Computed values

MnGeO3 (R32); GGA-PBEsol (remark: not the ground state); E_form -1.49 eV per atom
monoclinic WTaS2Se2 (Pm, monoclinic); LDA (remark: doubtful: it includes the strain energy of another functional's geometry); E_form -0.90 eV per atom
rhombohedral magnesium gallate (R3m, rhombohedral); MS1; calculated band gap 2.92 eV
tetragonal Ga4Ta2Sc (I4/mmm, tetragonal), keeping the ScV2Ga4 lattice; r²SCAN; average nearest-neighbor distance ⟨dNN⟩ 2.577 angstrom; average distance from the Ta site to its 10 nearest neighbors 2.646 angstrom
GaAlSb2 (Pmm2); B1WC; calculated band gap 1.26 eV
monoclinic Lu2Si2S7 (C2/m, monoclinic); GGA-PBEsol; average volume per atom 23.0 Å3/atom
hexagonal antimony trifluoride (P63, hexagonal), under 4 GPa; HSE06+D3; calculated min. direct gap 6.103 eV
monoclinic Lu2C2N4O (C2/c, monoclinic), (001) plane strained biaxially by -1.5%, remaining dimensions unchanged; GGA-PBEsol; energy relative to the unstrained structure 5.608 meV atom⁻¹; mean in-plane normal stress in the tension-positive convention -4.808 GPa
Ta2V3W (R-3m), -2% biaxial strain in the (11-20) plane; GGA-PBEsol; energy relative to the unstrained structure 14.32 meV atom⁻¹; mean in-plane normal stress in the tension-positive convention -7.665 GPa
Cr3AgSe8 (C2/m), spins alternating (010) planes; GGA-PBEsol; maximum local spin moment 2.715 μB; total energy with respect to the ferromagnetically initialized calculation 15.45 meV per Cr atom
orthorhombic Ga2MgSiAs4 (Aem2, orthorhombic); HSE06; average volume per atom 23.1 Å3/atom
Hf3NbZn8 (P3m1); r²SCAN; average volume per atom 15.8 Å3/atom
NaScSn2O6 (P4/mmm); SevenNet-l3i5+D3(BJ) (machine-learned potential); average volume per atom 12.8 Å3/atom
orthorhombic Al3Ga4P4As3 (Imm2, orthorhombic); TASK; calculated min. direct gap 2.010 eV
tetragonal Ru4La2GeSb3 (P-4m2, tetragonal); HSE06 (remark: doubtful: it includes the strain energy of another functional's geometry); E_form -0.69 eV per atom
21H-silicon carbide, (0001) plane strained biaxially by +3%, remaining dimensions unchanged; r²SCAN; static dielectric constant ε0 10.2 [measured: unstrained SiC (α, P63mc): static permittivity 9.7 (298 K, DC)]